Calculated properties

compound	space group	system	functional	remark	result
Mn2Ni3Si	P63/mmc	Cu substituting for Si, 1 in 6	MACE-MPA-0 (machine-learned potential)	-	substitution energy 1.91 eV
Hg2Cd4S5Se	P3m1	Hg-site Al (AlHg) (next to 1 S and 3 Se), 1/6 substitution	MACE-MPA-0+D3(BJ) (machine-learned potential)	-	substitution energy -1.60 eV
Ti5Se4	I4/m	Pb substituting for Ti (7-fold site), 1 in 15	HSE06	-	substitution energy 3.70 eV
SrIr4In6	I-42m	(001) surface, 10.0 Å film	r²SCAN	-	work function 4.21 eV
AlGa3P3Sb	R3m	-	PBEsol	-	shear modulus (Hill average) 39.27 GPa; Young's modulus (Hill average) 99.68 GPa; elastic constant C11 126.3 GPa; elastic constant C12 48.41 GPa; elastic constant C13 37.44 GPa; elastic constant C33 148.9 GPa
V6PdPtSi2Ge2	Pm	-	PBEsol	-	density of states within about 0.4 eV of the Fermi level 0.783 states/eV per atom; energy of mixing from PtPdV6Si4 and PtPdV6Ge4 in the Pm structure -1.580 meV/atom
Si3GeS4	C2	-	SevenNet-l3i5 (machine-learned potential)	doubtful: it includes the strain energy of another functional's geometry	energy of mixing from SiS and GeS in the Imma structure 1.595 meV/atom
MoKCsOF5	Imm2	-	r²SCAN	-	largest spin moment on one atom 0.896 μB